Task: estimate the LAK on r²SCAN geometries result for heavily hydrogen-doped SnO2 (P42/mnm) with 1.04% oxygen-site substitution (5.7×10²⁰ cm⁻³) (periodic array of neutral dopants, at the undoped r2SCAN lattice, no spin-orbit coupling) (remark: not checked against measurements).
Answer: Fermi level above the conduction band edge (undoped host with as many electrons in rigid bands) 0.861 eV and density of states at the Fermi level (undoped host with as many electrons in rigid bands) 1.2e+21 per eV per cm³

Q: What does DFT-r2SCAN give for an H atom (of a hydroxyl; nearest O at 0.972 and 1.93 Å; its O has Ga at 1.94 Å (which has 6 O), Ga at 2.07 Å (5 O), Zn at 2.50 Å (5 O)) at interstitial H (charge -1; as a hydroxyl; nearest metals Ga at 2.4 Å, Ga at 2.5 Å, Zn at 2.5 Å, Ga at 2.6 Å and In at 2.7 Å) in amorphous InGaZnO4 cooled from the melt at 3 K/ps (remark: such values missed their lab check, which had only other elements; a learned potential made the glass; metals trap two of the electrons, and in HSE06 such forms are almost never as stable as charge +1; includes a lasting rearrangement of the glass)?
A: The quadrupole coupling C_Q of ²H is 0.267 MHz and the field-gradient asymmetry η is 0.03.

Task: estimate the DFT-r2SCAN result for an O atom (bonded to 2 In, 1 Ga and 1 Zn; 3.32 Å from the defect) at an O vacancy (charge 0; the missing O was bonded to 1 In and 2 Ga; nearest metals Ga at 1.6 Å, Ga at 1.6 Å, In at 2.1 Å, Zn at 3.2 Å and In at 3.2 Å) in amorphous indium gallium zinc oxide with an atomic ratio of In:Ga:Zn = 2:1:1 (remark: such values missed their lab check; a learned potential made the glass).
Answer: quadrupole coupling C_Q of ¹⁷O -2.56 MHz and field-gradient asymmetry η 0.16

Q: What does RPBE give for adsorbed BH3 on clean TiN(100) (coverage 0.86 per nm², intact) (remark: the same calculation in r2SCAN+rVV10 missed its lab check)?
A: The adsorption energy (against half a free B2H6 molecule) is -0.84 eV.

Task: estimate the B2GP-PLYP-D3(BJ)//ωB97X-D3(BJ) result for the gas-phase dissociative ionization e⁻ + Ge(allyl)Cl3 → Ge(allyl)Cl2⁺ + Cl + 2 e⁻ (remark: not checked against measurements).
Answer: thermochemical threshold energy at 0 K 11.43 eV

Task: estimate the HSE06-D3(BJ)//r²SCAN+rVV10 result for the etch step (*O)2SiF2 + CHF3(g) → (*O)SiF3 + *OCHF2 (CHF3 breaking the Si-O back bond; once the site has reacted with 1 HF) on amorphous SiO2 with 4.1 OH per nm² (at the Si that starts bonded to F at 1.57, F at 1.58, O at 1.60 and O at 1.61 Å, whose 1.61 Å bond breaks, 1.45 nm² cell) (remark: one patch of a glass that a learned potential made; one site of one small amorphous model; the saddle may be that of another motion; the surface is metastable, as it has a lower form).
Answer: calculated gap of the thin slab with its surface states (at the transition state) 3.91 eV

Task: estimate the DFT-r2SCAN result for Cl on the Ni site at the (111) twin boundary in MnP-type NiSi (one solute atom per 1.14 nm²) (remark: not checked against measurements; the cut leaves faces that lie above the crystal's plain ones).
Answer: Rice-Wang change in the work of separation per solute atom (negative if embrittling) (solute at its most stable site on either fracture surface) -5.21 eV, change in the work of separation per area (solute at its most stable site on either fracture surface) -0.73 J/m² and free-surface segregation energy from a substitutional site in bulk NiSi (negative if bound) (solute at its most stable site on either fracture surface) -7.02 eV

Q: What does binary-encounter-Bethe (BEB) theory on Hartree-Fock orbitals with an ωB97M-V threshold give for gaseous GaMe2(AsH3) (name: (arsine)dimethylgallium) (remark: not checked against measurements)?
A: The total electron-impact ionization cross section at 8 eV is 0.512 Å², the total electron-impact ionization cross section at 10 eV is 1.01 Å², the total electron-impact ionization cross section at 12 eV is 1.79 Å², the total electron-impact ionization cross section at 15 eV is 3.22 Å², the total electron-impact ionization cross section at 20 eV is 6.77 Å² and the total electron-impact ionization cross section at 30 eV is 11.2 Å².

Q: What does r²SCAN+rVV10 give for polar orthorhombic (Pca21) Hf0.5Zr0.5O2 with Sr on 6.25% of the cation sites and compensating vacancies on 3.12% of the O sites (stress-free, one quasi-random Hf15Zr15Sr2O62 cell)?
A: The effective coordination number of O is 3.3 and the mean bond length of O is 2.134 Å.

Task: estimate the r²SCAN+rVV10 result for single Zn atom on suspended single-layer 1H-WSe2 with one V_Se in the top face (where it lands from below).
Answer: Bader charge of Zn 0.05 e, Hirshfeld moment of Zn 0.00 μB, net spin moment 0 μB and shortest Zn-Se distance 3.44 Å

Q: What does DFT-r2SCAN give for O on the N site next to O on the N site in beta-Si3N4 (in its lowest form at each charge) (remark: the pair may not be bound; not checked against measurements)?
A: The relaxation volume (charge +2, Fermi level at the valence band top) is -2.1 Å³, the relaxation volume (charge +2, Fermi level at the conduction band bottom) is 2.5 Å³, the slope of the formation energy with tensile biaxial strain in the (001) plane (charge +2, Fermi level at the valence band top) is 61 meV/% and the slope of the formation energy with tensile strain under uniaxial stress along [100] (charge +2, Fermi level at the valence band top) is 18 meV/%.

Q: What does PBEsol ΔSCF on r²SCAN+rVV10 geometries give for a C atom (bonded to 3 H and In; one of 3 alike) of intact adsorbed InMe3 on clean Si(100)-p(2×2) with buckled dimers (coverage 0.85 per nm²) (remark: not checked against measurements; at best metastable, as a reacted form is lower)?
A: The core-level C 1s binding-energy shift (relative to C bonded to 3 H and In in gaseous InMe3) is -2.07 eV.

Task: estimate the r²SCAN+rVV10 result for the reaction HfCp(NMe2)3 → C11H22HfN3* + H* (by C-H scission; HfCp(NMe2)3 = (cyclopentadienyl)tris(dimethylamido)hafnium) at a full inhibitor layer of trichloro(propyl)silane (bound by Si(nPr)Cl3 → SiC3H7* + 3 Cl*; 1.3 per nm²) on clean (110) surface of tungsten (1.48 nm² cell) (remark: the inhibitors move aside, over an unknown barrier).
Answer: reacting C-H distance at the transition state 1.60 Å, reacting H-W distance at the transition state 1.83 Å and reacting C-W distance at the transition state 2.59 Å

Task: estimate the HSE06 on r²SCAN geometries result for a Zn atom (neighbours O at 1.87, 1.94 and 1.95 Å; nearest metal Zn at 2.98 Å; 2.09 Å from the defect) at an O vacancy (charge +1; the missing O was bonded to 1 Ga and 3 Zn; nearest metals Ga at 2.0 Å, Zn at 2.1 Å, Zn at 2.3 Å, Zn at 2.4 Å and Zn at 3.5 Å) in a-GaZnO (Ga:Zn = 1:2) (remark: not checked against measurements; a learned potential made the glass; the isotropic part lacks core polarization; this form is never the stable one in HSE06).
Answer: isotropic ⁶⁷Zn hyperfine coupling 42.3 MHz, principal ⁶⁷Zn hyperfine value (smallest in size) 37.3 MHz, principal ⁶⁷Zn hyperfine value (middle in size) 40.1 MHz and principal ⁶⁷Zn hyperfine value (largest in size) 49.5 MHz

Task: estimate the DFT-PBEsol result for Ag5 cluster adsorbed on clean ZrN(100) (lowest form found, unreacted with the surface) (remark: the same calculation in r2SCAN+rVV10 missed its lab check; a larger cell may hold a lower, longer shape).
Answer: binding energy per atom against isolated adatoms (positive if bound) 0.39 eV, energy to detach one atom as an isolated adatom 0.44 eV, energy per atom relative to the bulk metal 0.76 eV, binding energy per atom against free atoms (positive if bound) 2.33 eV and energy to split into adsorbed clusters of 3 and 2 atoms 1.14 eV

Q: What does HSE06//r²SCAN+rVV10 give for the reaction 1/2 F2(g) → F(surface) on F/Ge(100), coverage 7.8 F nm⁻², adsorbed on the clean p(2×2) buckled-dimer reconstruction (1.28 nm² cell) (remark: r2SCAN+rVV10 missed its lab check on metals; a rebuilt layer, which a real surface needn't reach)?
A: The mean reaction energy (from zero up to this coverage) is -3.55 eV and the mean reaction energy (from 6.2 per nm² up to this coverage) is -3.17 eV.

Task: estimate the HSE06-D3(BJ)//r²SCAN+rVV10 result for the reaction [CH3O3S]* + HfCl4 → Cl* + [CH3O3S]HfCl3* at a full inhibitor layer of methanesulfonic acid (bound by MeSO3H + OH* → CH3SO3* + H2O; 4.2 per nm²), less one molecule per cell, on non-crystalline HfO2 with 6.7 surface OH groups per square nanometer (1.19 nm² cell) (remark: not checked against measurements; one patch of a glass that a learned potential made; other bonds change too; the reference layer relaxed to a lower form).
Answer: transition-state energy (relative to the separated reactants) -0.58 eV, activation barrier (from the adsorbed state) 0.75 eV and reaction energy (from the separated reactants to the adsorbed products) -0.95 eV

Task: estimate the r²SCAN-D4/SMD//B3LYP-D4 result for the aqueous SiH(SiH3)2–F + H3O⁺ acid hydrolysis reaction (Si–F cleavage, cluster model of Si following a halogen etch) (3 further explicit waters, etchant at 1 mol/L, associative path) (remark: this method missed its lab check; no saddle was found, so a constrained structure stands in for it; probably too high, as the hydronium must stay beside the bond).
Answer: Gibbs energy of the first transition state relative to the separated reactants (Si-O forms, 25 °C) 74.3 kJ/mol

Task: estimate the DFT (LDA) result for tetragonal (P42/nmc) HfO2 with Y on 6.25% of the cation sites, Ce on 3.12% of the cation sites and compensating vacancies on 1.56% of the O sites (stress-free, one quasi-random Hf29Y2CeO63 cell) (remark: the same calculation in r2SCAN+rVV10 missed its lab check).
Answer: energy relative to the polar Pca21 phase 20.9 meV per formula unit

Q: What does rev-vdW-DF2 give for the reaction Ru(EtCp)(dmpd)(g) + chd(g) → Ru(s) + cyclo[C(CHCH3)CHCHCHCH](g) + cyclo[CH2CH2CH2CH2CHCH](g) + 2 CH3CCH(g) + 1/2 C2H4(g) (chd: 1,3-cyclohexadiene, dmpd: 2,4-dimethylpentadienyl) (remark: this method missed its lab check, putting depositions too far uphill)?
A: The electronic reaction energy is 3.67 eV, the reaction free energy with each gas at 1 bar (200 °C) is 1.22 eV, the reaction free energy with each gas at 1 bar (300 °C) is 0.75 eV and the reaction free energy with each gas at 1 bar (400 °C) is 0.29 eV.

Task: estimate the scalar-relativistic CCSD(T) result for an isolated pair of neutral Li and Sb atoms (lowest electronic state found, relative to the separate atoms) (remark: not checked against measurements).
Answer: interaction energy (0.1 Å apart) 10194.4 eV, interaction energy (0.125 Å apart) 7035.3 eV, interaction energy (0.15 Å apart) 5132.6 eV, interaction energy (0.2 Å apart) 3058.9 eV, interaction energy (0.25 Å apart) 1960.3 eV and interaction energy (0.3 Å apart) 1300.5 eV

Task: estimate the rev-vdW-DF2//r²SCAN+rVV10 result for the removal of one surface atom as PtCl(g) on Cl-covered Pt(110) at a coverage of 9.2 Cl atoms/nm², starting from the clean surface (0.87 nm² cell) (remark: not checked against measurements; an upper bound).
Answer: removal energy (at the easiest site found, with any ligands taken from the surface) 4.93 eV

Task: estimate the PBE0-D3(BJ)//ωB97X-D3(BJ) result for dissociative ionization of gaseous CrOCl3 into CrOCl2 + Cl⁺ + 2 e⁻ by electron impact (remark: not checked against measurements).
Answer: thermochemical threshold energy at 0 K 15.13 eV

Q: What does harmonic transition-state theory on RPBE//rev-vdW-DF2 give for AlH(CH3)2(ads) → AlH(CH3)(ads) + CH3(ads) on Al3Ta(110) with Al termination?
A: The log10 of the forward rate constant in s⁻¹ (200 °C) is 8.2, the log10 of the forward rate constant in s⁻¹ (300 °C) is 9.1, the log10 of the forward rate constant in s⁻¹ (400 °C) is 9.7, the log10 of the backward rate constant in s⁻¹ (300 °C, per site at unit coverages) is 8.9 and the log10 of the reaction probability per collision from the gas (300 °C) is -1.0.

Q: What does DFT-HSE06 give for Au in an interstitial position in 4H-SiC (remark: the guest may have taken a host atom's site)?
A: The distance from the Au atom to its nearest neighbour, C (charge +2) is 2.04 Å.

Q: What does HSE06 on r²SCAN+rVV10 geometries give for the tetragonal polymorph of HfO2 (P42/nmc) with titanium replacing 6.25% of the host cations (clamped to the polar phase's (001) plane at -1% biaxial strain, in its own lowest orientation, one quasi-random Hf30Ti2O64 cell) (remark: not checked against measurements; the tetragonal cell is distorted, and is tetragonal only on average)?
A: The highest filled level relative to the polar Pca21 film's (aligned at the anions) is -0.13 eV and the lowest empty level relative to the polar Pca21 film's (aligned at the anions) is 0.18 eV.

Q: What does B2GP-PLYP-D3(BJ)//ωB97X-D3(BJ) give for gaseous ZrEtCl2 (name: dichloro(ethyl)zirconium) (remark: not checked against measurements)?
A: The vertical ionization energy is 6.85 eV, the adiabatic ionization energy is 6.74 eV and the vertical electron affinity is 0.55 eV.

Q: What does DFT-r2SCAN give for interstitially incorporated Na in amorphous CaMgSi2O6 (charge +1, mean over cells' lowest sites) (remark: a learned potential made the glass)?
A: The Bader charge of Na is 0.89 e and the net spin moment is 0 μB.

Q: What does r²SCAN ΔSCF on r²SCAN+rVV10 geometries give for a Mo atom (in F6Mo; bonded to 6 F, and to O of the surface) of reacted MoF6 (turned into F6MoO (with O from the slab, on Al)) on amorphous Al2O3 with 7.2 F per nm² (coverage 0.90 per nm²) (remark: its lab check passed, but had no case like this; one small patch, and a learned potential made the glass; the surface is metastable, as it has a lower form; its calibration, in a metal, may not carry over; other products may be lower; less sure, as electrons probably drifted into a level that the hole pulls down; functionals disagree widely; less sure for a transition metal in a compound)?
A: The core-level Mo 3d5/2 binding energy (from the vacuum level of the adsorbate-free surface, calibrated to one measured line) is 241.83 eV.

Task: estimate the ωB97M-V//ωB97X-D3(BJ) result for the gas-phase ion-pair formation e⁻ + InCl2(NMe2) → InCl(NMe2)⁺ (as loosely held pieces) + Cl⁻ + e⁻ (remark: not checked against measurements).
Answer: thermochemical threshold energy at 0 K 5.47 eV

Task: estimate the CCSD(T)//ωB97X-D3(BJ) result for gas-phase HfF2⁺ production via e⁻ + HfF2(NH2) → HfF2⁺ + NH2 + 2e⁻ (remark: not checked against measurements).
Answer: thermochemical threshold energy at 0 K 12.10 eV

Task: estimate the transition-state theory on rev-vdW-DF2//r²SCAN+rVV10 result for the reaction O-H* + HfCp(OMe)3 → O-Hf(C5H5)(OMe)2* + MeOH (HfCp(OMe)3 = (cyclopentadienyl)trimethoxohafnium) on Mo native oxide, modeled as a-MoO3 with 4.1 OH/nm² (1.46 nm² cell, gas at 10 Pa) (remark: this method missed its lab check on sticking probabilities; an upper limit; from a constrained structure, not a true saddle; includes a rearrangement of the surface; one patch of a glass that a learned potential made; with estimated vibrations).
Answer: log10 of the net rate per site in s⁻¹, ignoring competing reactions (150 °C) 3.9, log10 of the net rate per site in s⁻¹, ignoring competing reactions (250 °C) 3.3, log10 of the net rate per site in s⁻¹, ignoring competing reactions (350 °C) 2.0 and log10 of the net rate per site in s⁻¹, ignoring competing reactions (450 °C) 1.1